Simulation summary

[HSE06] LiInC2N4 (#60): calculated VBM–CBM gap = 4.25 eV